Simulation summary

compound  symmetry  system  method  ΔE_f [eV/atom]
Ru₀.₇₅Ir₀.₂₅O₂  #136  random solid solution  r²SCAN  -1.14